HSE06 on r2SCAN geometries predicts that an O atom (bonded to 1 In and 3 Zn; 3.14 Å from the defect) at interstitial H (charge -1; as H on metal; nearest metals Zn at 1.6 Å, Zn at 1.8 Å, In at 2.7 Å, In at 2.7 Å and Zn at 3.2 Å) in amorphous InGaZnO4 (remark: such values missed their lab check; a learned potential made the glass; usually not the lowest form at this charge; includes a lasting rearrangement of the glass) has a nuclear quadrupole coupling constant C_Q of ¹⁷O of 4.29 MHz.